formula; space group; case; theory; remark; result
AgAu2InBi2; P-4m2; -; SevenNet-0 (machine-learned potential); -; "C44 6.31 GPa; Poisson's ratio (Voigt–Reuss–Hill average) 0.454; isotropic aggregate VP 2.405 km s⁻¹; polycrystalline transverse sound velocity 0.701 km s⁻¹; ΘD (elastic) 79.69 K"
triclinic C24H15F6O8NS8; P-1, No. 2; -; r2SCAN+D3(BJ); -; hole effective mass (harmonic mean over directions) 1.827 m₀
Sn4Hg2S3Te3; Pm; at 3 GPa; DFT-HSE06; -; theoretical band gap Eg 0.78 eV
NaAgI6; P-1; -0.75% biaxial strain in the (001) plane; LC-ωPBE; doubtful: it relaxed to a cell whose proportions differ from the given one's by over 8%; average volume per atom 48.1 Å3/atom
rhombohedral ScAsO3; R3m, No. 160; -; DFT-r2SCAN; -; theoretical band gap Eg 4.64 eV
monoclinic LaV2O6; C2/m, No. 12; +3% equibiaxial strain in (010), other strain components zero; DFT-PBEsol; -; "average nearest-neighbour interatomic distance 1.818 Å; min. V–1NN distance 1.648 Å; distance from V to its farthest first-shell neighbor 1.962 Å"
monoclinic Si2H4O2SSe; Pc, No. 7; pressurized to 1 GPa; rVV10; -; average volume per atom 13.8 Å3/atom
rhombohedral Fr2Ni2Br3Cl3; R-3m, No. 166; -; DFT-HSE06; -; maximum atom-resolved spin moment 1.745 μ_B
Pd2AuIn4; C2/m; -; DFT-PBEsol; -; average volume per atom 21.1 Å3/atom
tetragonal Pb4MgSe2Te3; I4mm, No. 107; -; DFT-HSE06; -; theoretical lowest direct bandgap 0.929 eV
hexagonal MgZnSSe; P6_3mc, No. 186; -; MGGAC; -; "threshold energy for strong absorption (10 per micrometer) 4.368 eV; R(589 nm) 14.15 %; index of refraction at 589 nm 2.206; k at 589 nm 0.000; index of refraction at 193 nm 2.623; k at 193 nm 1.142"
orthorhombic ScMo2AlIn3; Cmmm, No. 65; ordered, space group Cmmm, 25% unlike pairs; DFT-PBEsol; -; theoretical band gap Eg 0.00 eV